Computed values

## CrMn<sub>5</sub>GaGe (Amm2), applied [001]–[010] shear of +5.4%
SCAN results
remark: doubtful
total magnetic moment per atom: 0.96 μB per atom

## InGaSSe (P3m1), +1.2% biaxial strain in the (0001) plane
PBE+D3(BJ) results
perpendicular strain ε<sub>⊥</sub> along the (0001) normal: -0.786 %

## Sr2ZrNbO6 (I4/m), -1.2% biaxial strain in the (100) plane
DFT (PBE) results
mean density of states in a window of roughly ±0.2 eV centred on E<sub>F</sub>: 0.242 states/eV per atom
strain energy: 3.883 meV/atom
average in-plane stress (σ<sub>xx</sub> + σ<sub>yy</sub>)/2 (tensile > 0): -3.753 GPa

## rock-salt muriate of potash
DFT (PBE) results
K<sub>0</sub>: 16 GPa
expt.: bulk modulus 17 GPa (sylvite, 298 K)

## TiNbTa2Si8 (C222), -3.6% biaxial strain in the (010) plane, other dimensions held
DFT (PBE) results
mean density of states in a window of roughly ±0.4 eV centred on E<sub>F</sub>: 0.288 states/eV per atom
strain energy: 65.16 meV/atom
average in-plane stress (σ<sub>xx</sub> + σ<sub>yy</sub>)/2 (tensile > 0): -21.80 GPa

## Ge2SbGaTe5 (P3m1), +2% biaxial strain in the (0001) plane
rev-vdW-DF2 results
strain energy: 3.977 meV/atom
average in-plane stress (σ<sub>xx</sub> + σ<sub>yy</sub>)/2 (tensile > 0): 1.206 GPa

## Ca<sub>2</sub>Cr<sub>2</sub>O<sub>5</sub> (Pbam), biaxial ε<sub>∥</sub> = +2%, (001) plane
r2SCAN+rVV10 results
remark: not the ground state
total magnetic moment per atom: 0.67 μB per atom

## K<sub>2</sub>Zn<sub>3</sub>N<sub>2</sub>Te (P6/mmm)
DFT-LDA results
remark: doubtful
unit-cell edge length c: 5.781 Å

## Pb2ZrSnO6 (R3m)
MACE-MPA-0+D3(BJ) (machine-learned potential) results
softest optical mode frequency at q = 0 (negative if unstable): -104.2 cm⁻¹

## Co<sub>3</sub>Fe (Pm-3m)
PET-OMat-S (machine-learned potential) results
enthalpy of formation: 0.01 eV atom⁻¹

## SnPtS<sub>2</sub>Se<sub>2</sub> (P2/m)
PBE+D3(BJ) results
remark: doubtful: the gap is so narrow that the bands may be inverted
hole eff. mass (directional harmonic avg.): 0.275 m0

## Co<sub>2</sub>WMoO<sub>8</sub> (C2/m)
PBE+U results
mean atomic volume: 13.8 Å^3/atom